Simulation summary

| formula | space group | system | theory | remark | magnetization M [Bohr magnetons per atom] | experimental value |
|---|---|---|---|---|---|---|
| Zn2FeSi | Fm-3m | at 12 GPa | DFT (LDA) | - | 0.09 | - |
| Na5MnF8 | C2/m | - | DFT (r2SCAN) | - | 0.00 | - |
| RhCo | No. 187 | +3% (0001) biaxial strain | DFT-PBE | - | 1.21 | - |
| NiF2 | - | sheet | PW91+U | - | 0.67 | - |
| NaFeO₂ | No. 166 | FM state | rev-vdW-DF2 | - | 0.25 | - |
| CoMnBr₄ | - | 2D slab | optB86b-vdW | - | 1.30 | - |
| BaTiN2 | P-6m2 | - | DFT-PBEsol | doubtful: it relaxed to a cell whose proportions differ from the given one's by over 8% | 0.15 | - |
| Sr₂Co₂O₅ | No. 123 | FM state | DFT-PBEsol | - | 0.57 | - |
| SrMgDySbO₆ | No. 216 | - | DFT-PBE | - | 0.51 | - |
| FePt₂Ni₃ | No. 123 | ε_biax = +2% in the (001) plane, all other strains zero | DFT-PBEsol | - | 0.90 | - |
| rutile FeF2 | P42/mnm | -0.5% uniaxial strain along [001] | DFT-PBE | - | 0.00 | FeF2 (amorphous): saturation moment per atom = 1.3 μB (film, approximate; saturated at high field, below 21 K, magnetization) |
| Pt2RuIrSi4 | Pm | at 12 GPa | DFT-PBE | - | 0.02 | - |
| SbVBi₂I₂ | No. 187 | constrained to the SbTaBi₂I₂ lattice | LAK | - | 0.47 | - |
| thortveitite-type Mn₂P₂O₇ | - | +1% (100) biaxial strain | DFT (r2SCAN) | - | 0.91 | - |
| CrFeBr6 | - | sheet, -0.8% biaxial strain in its plane | revPBE | not the ground state | 1.00 | - |
| Co2CuAl3 | C2/m | -2.4% biaxial strain in the (001) plane | DFT-PBEsol | - | 0.16 | - |